DFT results

Within transition-state theory on r2SCAN+rVV10, the reaction Zr-O + H2O → Zr-OH + H-O of one molecule with one Zr-O bond in glassy ZrSiO4 (for one representative 2.12 Å Zr–O bond, attacked Zr coordinated by 7 O, leaving O by 3 Zr, at 109° and 132° to the breaking bond) (remark: not checked against measurements; a learned potential made the glass; other bonds change too; includes the molecule's move from another atom, where it may react more easily; rough, as the saddle's unstable mode wasn't resolved; the attacked bond doesn't fully break; no tunnelling or back reaction) is found to have a log10 of the attempt frequency in s⁻¹ at 25 °C, including the zero-point energy factor of 12.6, a log10 of the attempt frequency in s⁻¹ at 400 °C, including the zero-point energy factor of 12.5 and a log10 of the attempt frequency in s⁻¹ at 900 °C, including the zero-point energy factor of 12.5.
Within rev-vdW-DF2, a single Cl-for-Nb substitution 4.1 Å under the terminating Si plane of NbSi2(10-12) (relaxed Cl position: off-site) is found to have a height of Cl relative to the top atomic plane of the clean surface of -3.46 Å, an off-site displacement of Cl of 0.94 Å, a r(Cl–nearest Si) of 2.44 Å, a r(Cl–nearest Nb) of 2.50 Å, a Bader charge on Cl of -0.78 e and a maximum host-atom displacement Δr_max of 0.76 Å.
an O vacancy in amorphous In2O3 (180-atom sample no. 6, Fermi level at the conduction band minimum, against ½O2) was studied in HSE06 (relaxed in HSE06) (remark: a learned potential made the glass; not checked against measurements; corrected for the glass's own relaxation), where its minimum formation energy among the sites for charge +2 equals 1.27 eV.
the elementary step CH3CH2OH* + * → CH3CHOH* + H* on Mo(110) was studied in harmonic transition-state theory on optB88-vdW//rev-vdW-DF2 (remark: the same calculation in rev-vdW-DF2 missed its lab check on barriers), where its base-10 logarithm of the forward reaction rate constant in s⁻¹ at 200 °C equals 6.3, its base-10 logarithm of the forward reaction rate constant in s⁻¹ at 300 °C equals 7.4, its base-10 logarithm of the forward reaction rate constant in s⁻¹ at 400 °C equals 8.2, its log10 of the reverse rate coefficient in s⁻¹ per surface site at 300 °C, for unit coverages of the reacting species equals 3.3 and its log10 of the fraction of gas-phase collisions with the surface that lead to reaction at 300 °C equals -1.3.
O adsorbed on clean Ru(10-10), coverage 13.1 nm⁻² (A = 0.92 nm² per surface cell) was studied in RPBE//r2SCAN+rVV10 (remark: r2SCAN+rVV10 missed its lab check on level shifts; r2SCAN+rVV10's magnetism here may be an artefact), where its work function Φ equals 6.56 eV and its work function change upon surface modification equals 1.99 eV.
RhHCl2* → RhCl2* + H* on Al/Rh-terminated RhAl(110) was studied in RPBE//rev-vdW-DF2, where its activation barrier relative to the adsorbed reactant equals 0.24 eV.
Within scalar-relativistic r2SCAN, a pair of neutral V and Os atoms in vacuum (interaction energy as a fraction of the bare internuclear repulsion, lowest state identified) (remark: not checked against measurements; r2SCAN's free V atom has a configuration that isn't the lowest in CCSD(T); lacks spin-orbit coupling, which matters here) is found to have a screening function at an interatomic distance of 1.6 Å of -6.99e-05 and a screening function at an interatomic distance of 1.8 Å of -0.000268.
Cd-substituted wurtzite ZnO (4.17% cation-site substitution) (fully relaxed, single Zn46Cd2O48 SQS, single domain) was studied in DFT-LDA (remark: the same calculation in r2SCAN+rVV10 missed its lab check), where its piezoelectric charge constant d33 equals 12.4 pm/V, its piezoelectric charge constant d31 equals -6.3 pm/V, its piezoelectric charge constant d15 equals -14.8 pm/V and its d33,f of a substrate-clamped film along the c axis equals 5.74 pm/V.
a zero-bias junction of FE Hf0.5Zr0.5O2(001) (Pca2_1) with Ti-terminated TiN(111) on both sides (8 cation planes thick, ordered alloy, rock-salt TiN strained to fit the film, abrupt single-domain model, polarization counted from cubic fluorite, with 1 O removed for each outermost cation at its top interface, polarized away from the top interface) was studied in r2SCAN+rVV10 (remark: not checked against measurements; the film became distorted at an interface), where its out-of-plane zero-field polarization of the structure at the film center, relative to cubic fluorite equals 47.2 μC/cm2, its electric displacement field at the center of the film equals 45.7 μC/cm2, its mid-film ε_⊥ (vs. bulk clamped to the film's in-plane lattice) equals 0.2 % and its mean out-of-plane polar shift between the cation and anion sublattices in the bulk equals 0.29 Å.
Within HSE, Ti_i in beta-trisilicon tetranitride (global-minimum configuration found for each charge state) (remark: the supercell may bias an open shell's anisotropy; not checked against measurements) is found to have a CTL (+2/+1) referenced to the valence band edge, cell volume changed hydrostatically by -1.5% of 2.782 eV, a CTL (+2/+1) referenced to the valence band edge, cell volume changed hydrostatically by +1.5% of 2.779 eV, a thermodynamic transition level ε(+2/+1) relative to the valence band maximum under -2% biaxial strain in the (001) plane of 2.709 eV, a thermodynamic transition level ε(+2/+1) relative to the valence band maximum under +2% biaxial strain in the (001) plane of 2.841 eV, an ε(+2/+1) − E_VBM under [100] uniaxial stress at -1% strain of 2.766 eV and an ε(+2/+1) − E_VBM under [100] uniaxial stress at +1% strain of 2.786 eV.
Y2Zn17 [R-3m, No. 166] (r2SCAN lattice parameters and atomic positions) was studied in LAK, where its ρ₀λ product along a (constant mean free path approximation) equals 20.4 ×10⁻¹⁶ Ω m², its ρλ along the c axis at constant λ equals 19.4 ×10⁻¹⁶ Ω m² and its ρλ product (constant mean free path, from the direction-averaged conductivity) equals 20.0 ×10⁻¹⁶ Ω m².
Within rev-vdW-DF2//r2SCAN+rVV10, initially bare Al(111), after adsorbing 7.3 H per nm² (0.83 nm² cell) (remark: a rebuilt layer, which a real surface needn't reach; r2SCAN+rVV10 missed its lab check on level shifts) is found to have a work function Φ of 4.36 eV and a work function change upon surface modification of 0.12 eV.
rock salt GaN with Zn on 33.3% of the cation sites and Nb on 16.7% of the cation sites (stress-free, one quasi-random Ga24Zn16Nb8N48 cell) was studied in HSE06 on r2SCAN+rVV10 geometries (remark: not checked against measurements), where its VBO vs. wurtzite phase, anion-site alignment equals -0.62 eV and its conduction band minimum relative to that of the wurtzite phase, anion-aligned equals -0.33 eV.
Within r²SCAN, an O atom (bonded to 2 Ga and 1 Zn; 3.32 Å from the defect) at an O vacancy (charge +2; the missing O was bonded to 2 In and 1 Zn; nearest metals In at 2.0 Å, In at 2.1 Å, Zn at 2.3 Å, Ga at 3.1 Å and Zn at 3.2 Å) in a-InGaZnO4 at a low density of 5.24 g/cm³ (remark: such values missed their lab check; a learned potential made the glass; includes a lasting rearrangement of the glass) is found to have a ¹⁷O NMR quadrupolar coupling parameter C_Q of 4.84 MHz and an EFG tensor asymmetry of 0.80.
polar orthorhombic (Pca21) ZrO2 with K on 6.25% of the cation sites and compensating vacancies on 4.69% of the O sites (fully relaxed Zr30K2O61 supercell, one special quasi-random structure) was studied in r2SCAN+rVV10 (remark: a more distorted form of the stress-free polar phase is lower), where its CN_eff(K) equals 6.2, its average length of bonds to K equals 2.607 Å, its CN_eff(Zr) equals 6.4, its average length of bonds to Zr equals 2.135 Å, its CN_eff(O) equals 3.2 and its average length of bonds to O equals 2.136 Å.
The reaction MoCl5 → MoCl4* + Cl* at a full inhibitor layer of hexanethiol (bound by HexSH → C6H13S* + ½ H2; 5.6 per nm²) on clean TiN(100) (slab cell with a surface area of 1.78 nm²) was studied in r2SCAN+rVV10 (remark: not checked against measurements; other bonds change too; the inhibitors move aside, over an unknown barrier), where its energy of the adsorbed products relative to the separated reactants equals -0.08 eV.